Computed values

Task: estimate the DFT-PBE result for the (111) surface plane of Cu3Au-type HfIr₃ (thickness t = 6.8 Å).
Answer: electronic density of states near the Fermi level (within about 0.2 eV) 1.110 states/eV per atom

Q: What does revPBE give for a sheet of GeSSe (remark: doubtful)?
A: The E_vac − E_VBM is 6.0 eV.